Compound, Space group, Case, Theory, Remark, Result
Ba2IrPdIn4, Amm2, -, PBEsol, -, electronic density of states near the Fermi level (within about 0.2 eV) 0.425 states/eV per atom
CsZnAs, "C2/m, #12", "(010) surface, 8.3 Å film", HSE12s, -, calculated lowest direct band-gap energy E_dir 1.400 eV
MoRu₄Al₃, "P4/mmm, #123", "neutral point defect V_Ru, 32-atom cell, from the pure elements", PBEsol, -, defect formation enthalpy ΔHf 2.17 eV
PbMn2O6, P-31m, "(11-20) surface, 4.9 Å film", PBEsol+DMFT, not the ground state, largest persistent d-electron local moment in the paramagnet 1.904 μB; largest equal-time local magnetic moment of any d shell 2.384 μB
Fe₁₁Co₅, "P4/mmm, #123", "neutral point defect V_Fe (site 1 of 4), 32-atom cell", PBEsol+DMFT, -, largest persistent d-electron local moment in the paramagnet 2.363 μB; largest equal-time local magnetic moment of any d shell 2.663 μB
Mg₃CdSn₂O₆, "Pm, #6", "point defect Cu_Sn (4-fold site), 1 in 4", AM05, -, net spin magnetisation per cell 1 μB; maximum atom-resolved spin moment 0.466 μB
Ti₂Te, "C2/m, #12", -, r2SCAN, -, electronic density of states near the Fermi level (within about 0.4 eV) 0.909 states/eV per atom
In₅Ga₃Te₄Se₄, "Cm, #8", "2D sheet, 1 layer", r²SCAN+D3(BJ)-ATM, -, calculated energy band gap 1.23 eV